DFT results

Within DFT-PBEsol, ZnO (space group F-43m, no. 216) ((001) plane strained biaxially by -0.75%) is found to have a strain energy of 0.452 meV atom⁻¹ and a mean in-plane stress σ_∥ (positive = tensile) of -0.753 GPa.
B2NP (space group Cm, no. 8) (under uniaxial strain of +1.5% in the [010] direction) was studied in GFN1-xTB (tight binding), where its strain energy equals 3.276 meV atom⁻¹ and its uniaxial stress (+ tensile, − compressive) equals 7.341 GPa.
c-BN (under uniaxial strain of +1.2% in the [110] direction) was studied in PET-OMat-S (machine-learned potential), where its strain energy equals 1.944 meV atom⁻¹ and its uniaxial stress (+ tensile, − compressive) equals 9.191 GPa.
Within SevenNet-0 (machine-learned potential), AuIn2 (space group Fm-3m, no. 225) (under uniaxial strain of +0.5% in the [001] direction) is found to have a strain energy of 0.052 meV atom⁻¹ and a uniaxial stress (+ tensile, − compressive) of 0.129 GPa.
Within PET-OMAD-S+D3(BJ) (machine-learned potential), ScAlN2 (space group R-3m, no. 166) (+1.12% [0001]/[11-20] shear strain) is found to have a strain energy of 0.538 meV atom⁻¹ and a shear stress of 1.619 GPa.
Within PET-MAD-S 1.6 (machine-learned potential), spinel Mg2GeO4 ((001)-plane biaxial strain: +2.25%, cell clamped out of plane) is found to have a strain energy of 11.70 meV atom⁻¹ and a mean in-plane stress σ_∥ (positive = tensile) of 7.878 GPa.
perovskite CsCdF3 ((001)-plane biaxial strain: +2%, cell clamped out of plane) was studied in rSCAN, where its strain energy equals 4.960 meV atom⁻¹ and its mean in-plane stress σ_∥ (positive = tensile) equals 2.807 GPa.
Within MS2, MgZn2O3 (space group I4/mmm, no. 139) (-2.25% uniaxial deformation along [001], cell otherwise fixed) is found to have a strain energy of 4.027 meV atom⁻¹ and a uniaxial stress (+ tensile, − compressive) of -7.096 GPa.
B2 MgAg (space group Pm-3m, no. 221) ((110) plane strained biaxially by +2.4%) was studied in DFT-PBE (remark: doubtful), where its strain energy equals 7.803 meV atom⁻¹.
Within PW91, InAlO3 (space group R3m) (+2.4% biaxial strain in the (0001) plane, other dimensions held) is found to have a strain energy of 15.76 meV atom⁻¹ and a mean in-plane stress σ_∥ (positive = tensile) of 8.726 GPa.
Within MACE-MPA-0 (machine-learned potential), ε-Ti2N (space group P42/mnm, no. 136) ((001)-plane biaxial strain: +3.6%, cell clamped out of plane) is found to have a strain energy of 39.49 meV atom⁻¹ and a mean in-plane stress σ_∥ (positive = tensile) of 12.97 GPa.
hcp Ti ((0001) plane strained biaxially by -2.4%) was studied in MEAM (force field), where its strain energy equals 13.18 meV atom⁻¹ and its mean in-plane stress σ_∥ (positive = tensile) equals -5.247 GPa.
Within PET-OMat-S (machine-learned potential), layered LiRhO2 (space group R-3m) (+1.6% uniaxial strain along [11-20], other dimensions held) is found to have a strain energy of 1.853 meV atom⁻¹ and a uniaxial stress (+ tensile, − compressive) of 3.889 GPa.
delafossite CuAlO2 (space group R-3m, no. 166) ((0001) plane strained biaxially by -3%) was studied in PET-OMat-S (machine-learned potential), where its strain energy equals 21.02 meV atom⁻¹ and its mean in-plane stress σ_∥ (positive = tensile) equals -11.68 GPa.
Ba2NH (space group R-3m, no. 166) ((0001) plane strained biaxially by -1%) was studied in PET-OMat-S (machine-learned potential), where its strain energy equals 1.228 meV atom⁻¹ and its mean in-plane stress σ_∥ (positive = tensile) equals -0.807 GPa.
Within Stillinger-Weber (force field), zinc blende ZnTe ((001) plane strained biaxially by -1%) is found to have a strain energy of 1.223 meV atom⁻¹ and a mean in-plane stress σ_∥ (positive = tensile) of -0.694 GPa.
Within PW91, cubic Na2S ((110) plane strained biaxially by -3%) is found to have a strain energy of 9.206 meV atom⁻¹ and a mean in-plane stress σ_∥ (positive = tensile) of -1.947 GPa.
zinc-blende GaAs (space group F-43m) (-1.5% biaxial strain in the (111) plane) was studied in DFT-PBE, where its strain energy equals 5.307 meV atom⁻¹ and its mean in-plane stress σ_∥ (positive = tensile) equals -2.322 GPa.
Within PET-MAD-S 1.6+D3(BJ) (machine-learned potential), NaInSe2 (space group R-3m, no. 166) ((0001) plane strained biaxially by +1.2%) is found to have a strain energy of 2.296 meV atom⁻¹ and a mean in-plane stress σ_∥ (positive = tensile) of 1.286 GPa.
rock salt BaTe (under uniaxial strain of +0.75% in the [001] direction) was studied in DFT (r2SCAN), where its strain energy equals 0.429 meV atom⁻¹ and its uniaxial stress (+ tensile, − compressive) equals 0.511 GPa.
body-centered tetragonal In (under uniaxial strain of +3% in the [100] direction) was studied in PET-OMAD-S (machine-learned potential) (remark: doubtful), where its strain energy equals 0.721 meV atom⁻¹ and its uniaxial stress (+ tensile, − compressive) equals 0.297 GPa.
cubic BAs (space group F-43m, no. 216) ((001) plane strained biaxially by +2%) was studied in PET-OMat-S (machine-learned potential), where its strain energy equals 9.234 meV atom⁻¹ and its mean in-plane stress σ_∥ (positive = tensile) equals 5.222 GPa.
Within LAK, SnSi5 (space group I-4m2, no. 119) ((001) plane strained biaxially by -3%) is found to have a strain energy of 22.12 meV atom⁻¹ and a mean in-plane stress σ_∥ (positive = tensile) of -5.372 GPa.
Within MACE-MPA-0 (machine-learned potential), B1 LaP (under uniaxial strain of -1.5% in the [001] direction) is found to have a strain energy of 2.895 meV atom⁻¹ and a uniaxial stress (+ tensile, − compressive) of -2.272 GPa.